Computed values

## hexagonal lanthanum sesquioxide, Hf–Sr complex (Hf_La–Sr_La), charge +1, spin 1/2, about C1 symmetry, nucleus: La with 7 O at 2.34 to 2.80 Å, 2.8 Å from the atom with the most spin
PBEsol on HSE06 geometries results
remark: a lower, rearranged state exists
Voronoi atomic spin population ρ: -0.006 electrons

## CH3C(C)NC adsorbed on Al/Co-terminated CoAl(110) precovered with 14.3 Al per nm², 0.91 nm² cell
RPBE//rev-vdW-DF2 results
remark: the same calculation in rev-vdW-DF2 missed its lab check on clean surfaces; the program warned about an electronic state
change in E_ads with respect to the pristine surface (positive = less strongly bound): 0.82 eV

## β-Si3N4(0001) with 6.0 NH2 and 6.0 NH per nm², band of the antisymmetric Si-C stretch of CH3 bonded to Si (mixed with the rock of CH3 bonded to Si; skeletal bend at Si bonded to two C and two N; the higher in wavenumber of 2 such; one mode per cell) at the reacting site after the step N-H* + SiMe3(NMe2) → N-SiMe2(NMe2)* + CH4, 1.5 nm² cell
PBEsol results
remark: not checked against measurements; the product may have lower forms
surface-normal component of the infrared intensity per cell: 11 km/mol

## (0001) surface of ruthenium with every fcc hollow occupied by one hydrogen atom, C atom (in a molecule with no bond to the surface; bonded to N and 2 C; C-N 1.38 Å, C-C 1.40 to 1.41 Å) of intact adsorbed benzotriazole, adsorbate coverage of 0.99 per nm²
r2SCAN on r2SCAN+rVV10 geometries results
remark: a charge-transfer final state, so the main line may lie higher
final-state partial charge on C from Bader analysis, including the charge of the core hole: -0.84 e
ΔN_Bader of the adsorbate (core-hole state minus ground state, overestimates charge transfer): 0.45